rev-vdW-DF2 gives the reaction H2* + O* → OH* + H* on Mo/Si-terminated tetragonal MoSi2(110) (remark: this method missed its lab check) an activation barrier from the separately adsorbed reactants of 1.05 eV. r2SCAN+rVV10 predicts that H2Se on the bare (010) surface of orthorhombic NiSi (Pnma, b the shortest lattice parameter) (coverage 0.89 per nm², reacted: split into Se (on Ni and Si) and 2 × H (on Si), 2 Se-H bonds opened) (remark: not checked against measurements; the thin slab distorts; the surface is metastable, as it has a lower form; other products may be lower) has a reactive adsorption energy from the gas (negative if exothermic) of -3.25 eV. r2SCAN+rVV10//rev-vdW-DF2 gives SiCl3CH3/IrSi(011), Si-terminated, axes b < a < c (remark: the same calculation in rev-vdW-DF2 missed its lab check) an adsorption energy (negative if bound) of -0.57 eV and a formation energy (against CH4(g), SiH4(g), HCl(g) and H2(g)) of -3.06 eV. optB86b-vdW gives a parallel SnS2-on-HfS2 heterobilayer sliding from the AbC AbC to the AbC BcA configuration (sites lettered from the bottom, anions in capitals, strained to a common lattice) (remark: not checked against measurements) a lattice constant of 3.640 Å, a change in the electrostatic potential step (vacuum above minus below) of -26.4 mV and a switchable 2D polarization (half the magnitude of the change in the vertical dipole per area) of 0.117 pC/m. HSE06//r2SCAN+rVV10 gives the removal of one surface atom as SiCl2(g) on Si(100) 2×1 with both atoms of every dimer bearing one H, after 5.1 HCl per nm² have adsorbed (1.18 nm² cell) (remark: not checked against measurements; a rebuilt layer, which a real surface needn't reach; an upper bound) a removal energy (at the easiest site found, with any ligands taken from the surface) of 1.52 eV. harmonic transition-state theory on r2SCAN+rVV10//rev-vdW-DF2 predicts that the elementary step Al(CH3)2BrCl* → Al(CH3)2Br* + Cl* on the Al-terminated (110) surface of γ-TiAl (remark: the same calculation in rev-vdW-DF2 missed its lab check on barriers; no saddle, as the path falls straight to the products; the slab's lower magnetic state isn't used) has a log10 of the forward rate constant in s⁻¹ (200 °C) of 5.6, a log10 of the forward rate constant in s⁻¹ (300 °C) of 6.7, a log10 of the forward rate constant in s⁻¹ (400 °C) of 7.5 and a log10 of the backward rate constant in s⁻¹ (300 °C, per site at unit coverages) of 6.0. CCSD(T)//ωB97X-D3(BJ) gives formation of a rearranged CH2FCH⁺ ion via e⁻ + CH2FCHF → CH2FCH⁺ + F + 2e⁻ in the gas phase (parent molecule: 1,2-difluoroethyl radical) (remark: not checked against measurements) a thermochemical threshold energy at 0 K of 12.18 eV. r²SCAN gives wurtzite ZnO with 4.17% Li and 4.17% Ga on the cation sublattice (stress-free, one quasi-random Zn44Li2Ga2O48 cell) (remark: not checked against measurements) a static permittivity perpendicular to c (at fixed strain) of 8.74 and a static permittivity along c (at fixed strain) of 9.61.